* Sr2Mn2VF12 (P-1): PBE+U volume 15.3 Å³ per atom
* tetragonal Hf-Cd compound Hf₂Cd (I4/mmm, tetragonal): DFT-PBE volume 21.9 Å³ per atom
* AgCrS2 (R3m), +1.5% uniaxial strain along [1-100]: DFT-PBEsol magnetic moment per atom 0.75 μB/atom
* cubic Li-Mg-Zn compound LiMg₂Zn (Fm3̄m, cubic): WC electronic density of states near the Fermi level (within about 0.2 eV) 0.256 states/eV per atom, ⟨v_F⟩ 10.88 10⁵ m/s
* hexagonal niobium molybdenum sulfide (NbMoS₄) (P6̄m2, hexagonal), +4.5% isotropic strain within the (0001) plane: rev-vdW-DF2 electronic density of states near the Fermi level (within about 0.2 eV) 0.500 states/eV per atom
* orthorhombic Cd₂SeTe₂Zn (Imm2, orthorhombic), +4.5% shear, axes [010] and [001]: DFT (LDA) direction-averaged hole mass m_h (harmonic mean) 0.154 m0, E(ε) − E(0) 4.357 meV per atom, shearing stress 1.077 GPa
* tetragonal ordered Zr₀.₅Ti₀.₅N (P4/mmm, tetragonal): DFT-PBE electronic density of states near the Fermi level (within about 0.2 eV) 0.406 states/eV per atom, ⟨v_F⟩ 7.454 10⁵ m/s
* berlinite-type GaO₄P, at p = 4 GPa: DFT (LDA) (remark: without LO-TO splitting) highest-frequency Γ mode without LO–TO splitting 1171 cm-1
* rhombohedral CN₄Nb₅ (R3̄m, rhombohedral), at p = 10 GPa: DFT-PBEsol volume 10.3 Å³ per atom
* In2BSb3 (Imm2): DFT-PBEsol (remark: doubtful) electronic density of states near the Fermi level (within about 0.2 eV) 0.081 states/eV per atom
* orthorhombic manganese cobalt nitride (Mn₂Co₂N) (Cmmm, orthorhombic), +3% shear, axes [010] and [100]: DFT-PBEsol ⟨d_NN⟩ 1.879 angstrom, min. N–1NN distance 1.856 angstrom, maximum distance from N to its first-shell neighbors 1.915 angstrom
* rock-salt InSe: r²SCAN+D3(BJ) electronic density of states near the Fermi level (within about 0.2 eV) 0.476 states/eV per atom, ⟨v_F⟩ 8.569 10⁵ m/s